r2SCAN+SOC gives Fr2TlInBr6 (Fm-3m) a hole mass (harmonic mean over directions) of 0.611 m_e.